DFT results

[r2SCAN+rVV10] body-centered tetragonal In(101) on top of trigonal Ho2O2Se(0001) (remark: this method failed a lab check: work of separation): work per unit area to separate the interface into two free surfaces = 0.53 J/m²
[r2SCAN+rVV10] Fm-3m NaBr(110) on Pnma GdAlO3(100): work per unit area to separate the interface into two free surfaces = 0.64 J/m², closest atomic contact across the interface = 2.36 angstrom, interface dipole potential step ΔV = -0.13 eV
[r2SCAN+rVV10 with HSE06 band edges] hexagonal AlN(11-20) covered by hexagonal CuAlO2(11-20): hole barrier from CuAlO2 into AlN = 1.00 eV, electron barrier from AlN into CuAlO2 = -1.14 eV
[r2SCAN+rVV10] YOF(0001) (rhombohedral oxyfluoride structure) covered by Pd(001) (remark: this method failed a lab check: a work of adhesion's change between two substrates): reversible work per unit area to separate the interface into two free surfaces = 0.61 J/m², work of adhesion (capped at twice the metal surface energy) = 0.61 J/m², wetting angle θ = 135 °
[HSE06 with spin–orbit coupling] interface of Si1−xGex (x = 0.75) with Si1−xGex (x = 0.46875) on Si0.25Ge0.75(110): electron barrier from Si0.25Ge0.75 into Si0.53125Ge0.46875 = -0.176 eV, hole barrier from Si0.25Ge0.75 into Si0.53125Ge0.46875 = 0.188 eV, theoretical band gap of Si0.25Ge0.75 = 0.943 eV, theoretical band gap of Si0.53125Ge0.46875 = 0.955 eV
[HSE06 with spin–orbit coupling] interface of InxGa1−xAs (x = 0.4375) with In0.875Ga0.125As0.375P0.625 on InP(001): electron barrier from In0.4375Ga0.5625As into In0.875Ga0.125As0.375P0.625 = 0.109 eV, hole barrier from In0.4375Ga0.5625As into In0.875Ga0.125As0.375P0.625 = 0.248 eV, theoretical band gap of In0.4375Ga0.5625As = 0.627 eV, theoretical band gap of In0.875Ga0.125As0.375P0.625 = 0.985 eV
[r2SCAN+rVV10 with HSE06 band edges] tetragonal AlGaAs2(100) [zincblende (110)] covered by orthorhombic RbO(001): hole barrier from RbO into AlGaAs2 = 0.26 eV, electron barrier from AlGaAs2 into RbO = 2.01 eV
[r2SCAN+rVV10] cubic LaPd3(100) on top of rhombohedral KSmS2(10-14) (remark: this method failed a lab check: work of separation): work per unit area to separate the interface into two free surfaces = 1.24 J/m²
[r2SCAN+rVV10] hexagonal Ti2InN(0001) on top of hexagonal Al5C3N(0001): closest atomic contact across the interface = 2.51 angstrom, interface dipole potential step ΔV = 2.07 eV
[DFT-r2SCAN] crystalline W3TiN4/a-Al2O3 interface, with 7 interfacial O atoms per nm² (remark: a learned potential made the glass): workfunction of the detached gate metal = 6.060 eV
[DFT-r2SCAN] La3Y/a-HfO2 interface (remark: a learned potential made the glass): workfunction of the detached gate metal = 2.814 eV
[r2SCAN with hybrid band edges] amorphous Hf0.7La0.3O1.59N0.18 on GaN (remark: a learned potential made the glass; this method failed a lab check: barrier for electrons): electron barrier from GaN into Hf0.7La0.3O1.59N0.18 = 1.736 eV
[DFT-r2SCAN] largely disordered RhTi on amorphous ZrO2 (remark: a learned potential made the glass): workfunction of the detached gate metal = 3.547 eV, rigid work of separation = 4.348 J/m²
[r2SCAN+rVV10 with HSE06 band edges] hexagonal YB2(10-11) on perovskite LaLuO3(100) (remark: this method failed a lab check: a barrier's change between two metals on one substrate): n-type Schottky barrier = 2.19 eV, p-type Schottky barrier = 4.36 eV
[r2SCAN+rVV10 with HSE06 band edges] P-3m1 SrMg2As2(0001) on P41212 TeO2(110): hole barrier from SrMg2As2 into TeO2 = 1.86 eV, electron barrier from TeO2 into SrMg2As2 = -0.41 eV
[DFT-HSE06] interface between In0.5Al0.5As and the InP(001) substrate: hole barrier from In0.5Al0.5As into InP = 0.19 eV, electron barrier from InP into In0.5Al0.5As = 0.25 eV